Q: What does LDA give for CaMgAl [P-62m] (remark: doubtful)?
A: The electronic density of states near the Fermi level (within about 0.2 eV) is 0.545 states/eV per atom.

Q: What does PBEsol+SOC give for Cu3Sn [Pm-3m]?
A: The electronic density of states near the Fermi level (within about 0.2 eV) is 0.301 states/eV per atom and the mean magnitude of the group velocity on the Fermi surface is 10.31 10⁵ m/s.